First-principles data

compound  system  method  remark  log₁₀ of the net reaction rate per surface site (s⁻¹) at 150 °C, side reactions ignored  log₁₀ of the net reaction rate per surface site (s⁻¹) at 250 °C, side reactions ignored  log₁₀ of the net reaction rate per surface site (s⁻¹) at 350 °C, side reactions ignored  log₁₀ of the net reaction rate per surface site (s⁻¹) at 450 °C, side reactions ignored
amorphous HfO2 with 6.7 OH/nm²  reaction C3H3N2* + H* → imidazole at a full inhibitor layer of imidazole (bound by imidazole + OH* → C3H3N2* + H2O; 3.3 per nm²), 1.19 nm² cell  transition-state theory on optB88-vdW//r2SCAN+rVV10  r2SCAN+rVV10 missed its lab check on layers' densities and losses; one patch of a glass that a learned potential made; other bonds change too; the loss may only thin the layer  -4.7  -0.3  2.6  4.7